Calculated properties

GGA-PBE gives LaYCo4P4 (space group C2/m, no. 12) a volume of 15 Å³ per atom.
GGA-PBE predicts that K5Cl4I (space group P4/mmm, no. 123) has a volume of 35 Å³ per atom.
HSE06@PBE predicts that Al2GaAs3 (space group I-4m2, no. 119) (+1% (110) biaxial strain) has a calculated smallest direct gap of 2.048 eV.
rev-vdW-DF2 predicts that MgSnF4 (space group Pmn21) has a volume of 13 Å³ per atom.